* Föppl-structure dilithium peroxide, -0.75% strain applied along the [1-100] axis: GGA-PBEsol me* 0.90 m0
* hexaiodobenzene (periodobenzene): BEEF-vdW me* 0.69 m0
* Al3B2Sb5 in I-4m2, No. 119: SCAN me* 0.27 m0
* Au2BiScSe4 in Amm2, No. 38: mBEEF me* 0.26 m0